Relaxed structures from a DFT study of Cu on Ge's site in GeO2 (P42/mnm)

They can include metastable forms, forms that only their symmetry keeps from distorting, and reference structures, such as a clean host or a free molecule. Many lattices were held, and may come from another functional. Learned potentials proposed many of the starting structures, and made any amorphous part.

A supercell with the defect (1 Cu, 47 Ge and 96 O atoms, charge -2, net moment 1 μB), relaxed in HSE06:
144
Lattice="0 8.8233 8.6103 8.8233 0 -8.6103 0 8.8233 -8.6103" pbc="T T T"
O 7.476 7.47 -14.353
Ge 8.812 8.817 -14.351
O 7.965 5.27 -12.917
Ge 6.576 6.659 -12.913
O 7.996 9.68 -12.907
O 5.286 7.949 -12.844
Ge 8.82 4.416 -11.487
O 7.495 7.459 -11.469
Ge 4.403 8.832 -11.517
O 5.781 10.189 -11.48
O 7.479 11.889 -11.483
Ge 6.615 11.027 -10.056
O 7.966 5.269 -10.046
Ge 6.61 6.625 -10.049
O 5.261 7.974 -10.043
O 3.555 9.68 -10.035
O 7.969 9.677 -10.047
O 5.261 12.374 -10.049
O 7.975 14.083 -10.048
O 7.477 3.067 -8.607
Ge 8.821 4.414 -8.613
O 5.755 5.772 -8.613
O 3.06 7.47 -8.611
O 7.463 7.48 -8.613
Ge 4.41 8.825 -8.62
Ge 8.821 8.83 -8.611
O 1.355 10.171 -8.61
O 5.765 10.175 -8.611
O 3.064 11.88 -8.61
O 7.47 11.88 -8.616
Ge 4.42 13.232 -8.612
O 5.791 14.543 -8.634
O 7.515 16.267 -8.634
O 7.995 0.854 -7.185
Ge 6.629 2.217 -7.161
O 5.269 3.585 -7.183
O 3.553 5.274 -7.174
O 7.961 5.274 -7.191
Ge 2.206 6.617 -7.177
Ge 6.619 6.616 -7.178
O 0.864 7.965 -7.174
O 5.264 7.971 -7.176
O 3.558 9.677 -7.175
O 7.961 9.682 -7.174
Ge 2.202 11.033 -7.175
Ge 6.618 11.029 -7.177
O 5.27 12.371 -7.174
O 7.968 14.09 -7.175
Ge 6.59 15.469 -7.191
O 5.861 1.449 -5.74
O 3.059 3.065 -5.738
O 7.526 3.115 -5.74
Ge 4.406 4.401 -5.74
O 1.354 5.766 -5.74
O 5.759 5.768 -5.741
O 3.062 7.474 -5.74
O 7.467 7.476 -5.741
Ge 4.412 8.823 -5.74
O 1.356 10.171 -5.739
O 5.761 10.173 -5.74
O 3.064 11.879 -5.739
O 7.469 11.881 -5.74
Ge 4.418 13.246 -5.741
O 5.765 14.582 -5.742
Ge 2.234 2.178 -4.289
Ge 6.629 2.218 -4.32
O 0.855 3.557 -4.305
O 5.266 3.583 -4.295
O 3.554 5.275 -4.307
O 7.964 5.271 -4.29
Ge 2.205 6.618 -4.303
Ge 6.622 6.613 -4.305
O 0.862 7.965 -4.307
O 5.265 7.97 -4.306
O 3.559 9.676 -4.304
O 7.959 9.682 -4.307
Ge 2.204 11.031 -4.303
Ge 6.617 11.03 -4.303
O 0.862 12.372 -4.289
O 5.27 12.373 -4.307
O 3.555 14.062 -4.297
O 3.51 0.902 -4.196
Ge 4.403 4.414 -2.869
O 1.353 5.766 -2.865
O 5.759 5.766 -2.871
O 3.059 7.472 -2.87
O 7.469 7.476 -2.871
Ge 0.002 8.817 -2.87
Ge 4.413 8.822 -2.861
Ge 8.821 8.832 -2.868
O 1.36 10.167 -2.867
O 5.763 10.176 -2.87
O 3.069 11.875 -2.867
O 7.469 11.882 -2.865
Ge 0.003 13.233 -2.867
Ge 4.418 13.233 -2.87
O 1.346 14.579 -2.873
O 5.776 14.563 -2.858
O 3.046 16.278 -2.869
O 3.032 3.104 -2.847
Ge 2.206 2.206 -1.432
O 0.848 3.563 -1.432
O 3.562 5.272 -1.431
Ge 2.208 6.62 -1.425
Ge 6.617 6.618 -1.438
O 0.854 7.97 -1.433
O 5.268 7.967 -1.445
O 3.562 9.672 -1.437
O 7.963 9.673 -1.431
Ge 2.214 11.021 -1.432
Ge 6.615 11.027 -1.425
O 0.857 12.378 -1.434
O 5.265 12.381 -1.433
O 3.558 14.089 -1.437
Ge 2.208 15.443 -1.445
O 0.861 16.797 -1.439
O 1.345 5.758 0.003
O 3.042 7.457 -0.001
Ge 4.42 8.815 0.037
O 1.329 10.188 -0.012
O 5.778 10.193 -0.001
O 3.048 11.906 -0.012
Ge 0.004 13.231 0.007
Ge 4.406 13.237 0
O 1.355 14.588 -0.005
Ge 0.003 17.638 -0.002
O 5.314 7.921 1.325
O 0.86 3.552 1.42
O 3.557 5.24 1.425
Ge 2.195 6.606 1.45
O 0.827 7.966 1.427
O 3.537 9.697 1.364
Ge 2.247 10.988 1.432
O 0.859 12.376 1.437
Ge 0 4.412 2.87
O 1.297 5.709 2.87
O 2.963 7.374 2.87
Ge 0.011 8.829 2.871
Cu 4.412 8.824 2.87
O 1.347 10.177 2.873
Ge 0 13.235 2.87
Ge 2.194 6.607 4.29
O 0.829 7.969 4.315
O 1.308 10.203 5.764
